Computed values

formula & system & theory & total spin magnetic moment of the cell [Bohr magnetons] & largest atomic spin magnetic moment [Bohr magnetons] \\
\hline
zinc-blende AlN & Al-site Au (AuAl), 1/16 substitution & r2SCAN meta-GGA & 2 & 0.436 \\